Simulation summary

Formula	Symmetry	Case	Theory	Remark	Result	expt.
trigonal CuGe₂SnTe₅	P3m1	-	DFT-LDA	-	calculated energy band gap 0.00 eV	-
In4PSb3	Cm	-	GGA-PBEsol	-	average volume per atom 32.1 Å³ per atom	-
orthorhombic CdSc₂S₄	Ama2	-	HSE06 hybrid DFT	doubtful: it includes the strain energy of another functional's geometry	energy relative to the I4̄ ordering -43.96 meV per atom	-
rhombohedral InGaAl₂O₆	R3	uniaxial strain ∥ [0001]: +2%	RPBE	-	average volume per atom 10.5 Å³ per atom	-
monoclinic ordered In₀.₇₅Al₀.₂₅N	C2/m	uniaxial strain ∥ [010]: +2%	GGA-PBE	-	average volume per atom 12.1 Å³ per atom	-
hexagonal ordered Sn₀.₅Si₀.₅O₂	P6₃mc	-	GGA-PBEsol	-	calculated energy band gap 2.98 eV	-
trigonal WCo₂	P3̄m1	-	PET-OMat-S (machine-learned potential)	without LO-TO splitting	maximum zone-center phonon frequency (no LO-TO splitting) 217 cm⁻¹	-
InGa2Al2P5	R3m	+3% biaxial strain in the (11-20) plane, other dimensions held	GFN1-xTB (tight binding)	-	strain energy E_s 20.01 meV per atom; avg. in-plane stress (+ = tension) 4.400 GPa	-
Heusler VFe₂Al	-	-	PET-OMat-S (machine-learned potential)	-	bulk modulus 216 GPa	-
SnSi2O6	C2	-	GGA-PBE	-	formation energy from the elements -2.30 eV atom⁻¹	-
SnSeTe	-	2D sheet, biaxial strain ε_∥ = +3.6%	DFT-LDA	-	DOS within ~0.2 eV of E_F 0.284 states/eV per atom; average in-plane stress (tensile positive) 2.191 N/m	-
tetragonal PdAuPb₄	I422	under biaxial strain of +1.2% in the (001) plane	EAM (force field)	doubtful: it relaxed to a cell whose proportions differ from the given one's by over 8%	strain energy E_s 1.335 meV per atom; avg. in-plane stress (+ = tension) 0.693 GPa	-
Ni2Si	Fm-3m	-	GGA-PBE	-	lowest Γ-point phonon frequency excluding acoustic modes (imaginary reported as negative) 238.3 cm⁻¹	-
In2GeHfO7	Cm	-1.5% biaxial strain in the (001) plane	MACE-MPA-0 (machine-learned potential)	-	average volume per atom 14.4 Å³ per atom	-
trigonal B₂AlSb₃	P3m1	-	GGA-PBE	-	average volume per atom 21.9 Å³ per atom	-
trigonal La₂YScO₆	P3m1	-	r2SCAN meta-GGA	-	calculated smallest valence-to-conduction band gap at the same k-point 3.827 eV	-
hexagonal GdZnTl	P6₃/mmc	-	r2SCAN meta-GGA	doubtful	DOS within ~0.2 eV of E_F 0.380 states/eV per atom; spin polarization P close to the Fermi level -6.26 %	-
rhombohedral InBNSb	R3m	-	GGA-PBEsol	-	lowest Γ-point phonon frequency excluding acoustic modes (imaginary reported as negative) 79.73 cm⁻¹	-
trigonal ZrPt₃SSe₇	P3m1	-	PET-OMat-S (machine-learned potential)	doubtful: it includes the strain energy of another functional's geometry	formation energy from the elements -0.64 eV atom⁻¹	-
monoclinic TiV₃O₈	Cm	under biaxial strain of -3.6% in the (001) plane	PET-OMat-S (machine-learned potential)	-	average volume per atom 11.8 Å³ per atom	-
trigonal ordered Mg₀.₅Cd₀.₅S	P3m1	uniaxial strain ∥ [11̄00]: +0.5%	GGA-PBE	without LO-TO splitting	maximum zone-center phonon frequency (no LO-TO splitting) 316 cm⁻¹	-
hexagonal cesium manganese iodide (CsMnI₃)	P6₃/mmc	under biaxial strain of +2% in the (0001) plane	MACE-MPA-0 (machine-learned potential)	-	strain energy E_s 2.708 meV per atom; avg. in-plane stress (+ = tension) 0.487 GPa	-
NiFe	C2/m	-	r2SCAN meta-GGA	-	DOS within ~0.2 eV of E_F 0.724 states/eV per atom; average Fermi velocity 3.690 10⁵ m/s; spin polarization P close to the Fermi level -61.68 %; largest local magnetic moment (spin contribution) 2.934 μ_B	Fe0.5Ni0.5 (alloy, Fm-3m): ordered moment = 2.6 μB (for Fe, neutron diffraction and magnetometry)
PdS2	P-3m1	-	r²SCAN+rVV10	doubtful: it includes the strain energy of another functional's geometry	ΔE relative to Pbca 100.3 meV per atom	-
Ti3MoN2	Imm2	-3% biaxial strain in the (100) plane	r2SCAN meta-GGA	doubtful	strain energy E_s 15.32 meV per atom	-
cubic manganese selenide (MnSe)	Fm3̄m	external pressure of 3 GPa	r2SCAN meta-GGA	-	DOS within ~0.2 eV of E_F 0.147 states/eV per atom; spin polarization P close to the Fermi level 26.38 %; largest local magnetic moment (spin contribution) 4.488 μ_B	-
hexagonal PrCr₂Al₉	P6/mmm	-	GGA-PBE	-	lattice parameter a 8.368 angstrom; lattice constant c 3.534 angstrom	-
tetragonal AlZr₂NbO₈	I4̄	uniaxial ε_[001] = -3%, ε_⊥ = 0	GGA-PBEsol	-	strain energy E_s 11.32 meV per atom; uniaxial tensile stress (negative in compression) -11.37 GPa	-
trigonal GeBi₃SbTe₇	P3m1	-	rVV10	-	formation energy from the elements -0.18 eV atom⁻¹	-
tetragonal AgIn₂Sn₂	I4mm	-2.25% biaxial strain parallel to (001), zero out-of-plane strain	PBE+D3(BJ)	-	DOS within ~0.2 eV of E_F 0.444 states/eV per atom; strain energy E_s 9.206 meV per atom; avg. in-plane stress (+ = tension) -2.738 GPa	-
hexagonal dinickel germanide (Ni₂Ge)	P6₃/mmc	external pressure of 5 GPa	GGA-PBEsol	-	calculated energy band gap 0.00 eV	-
trigonal NiRhCo	P3m1	-	SevenNet-0 (machine-learned potential)	-	elastic modulus C44 58.09 GPa; highest phonon frequency at q = 0 for the cell used in the calculation 284.3 cm⁻¹; ν (Hill average) 0.364; polycrystalline longitudinal sound velocity 5.785 km/s; transverse sound velocity v_t of the polycrystalline aggregate 2.677 km/s; elastic Debye temperature θ_D 389.3 K	-